Simulation summary

4H-SiC (P63mc), Au on Si's site, 4H polytype, charge +1, spin 1, on the hexagonal site of Si, about Cs symmetry, nucleus: Si with 4 C at 1.86 to 1.88 Å, 1.86 Å from the atom with the most spin, mean of 2 alike; r²SCAN on HSE06 geometries (remark: the ground state is unsure; the isotropic part lacks core polarization); isotropic ²⁹Si hyperfine parameter A_iso 7.57 MHz; ²⁹Si dipolar hyperfine coupling T (A∥ = a_iso + 2T) -0.18 MHz
Si2N2O (Cmc2_1), B_Si-O_N, charge +1, spin 1/2, about C1 symmetry, nucleus: Si with 1 O at 1.60 Å and 3 N at 1.69 to 1.82 Å, 1.82 Å from the atom with the most spin; DD-PBE0 on HSE06 geometries (remark: the isotropic part lacks core polarization); isotropic ²⁹Si hyperfine parameter A_iso 25.7 MHz; ²⁹Si dipolar hyperfine coupling T (A∥ = a_iso + 2T) 0.33 MHz
Si, Ga_Si-Ni_i, charge 0, spin 1/2, about Cs symmetry, nucleus: Si with 4 Si at 2.34 to 2.36 Å, 4.51 Å from the atom with the most spin, mean of 2 alike; r²SCAN on HSE06 geometries (remark: the isotropic part lacks core polarization); isotropic ²⁹Si hyperfine parameter A_iso -14.2 MHz; ²⁹Si dipolar hyperfine coupling T (A∥ = a_iso + 2T) -3.44 MHz
β-Si3N4 (P6_3/m), point defect Hg_Si, charge +1, spin 3/2, about C1 symmetry, nucleus: Si with 4 N at 1.71 to 1.74 Å, 1.74 Å from the atom with the most spin, the lower in isotropic coupling's size of 2 such; r²SCAN on HSE06 geometries (remark: the ground state is unsure; the isotropic part lacks core polarization); isotropic ²⁹Si hyperfine parameter A_iso 9.69 MHz; ²⁹Si dipolar hyperfine coupling T (A∥ = a_iso + 2T) -0.12 MHz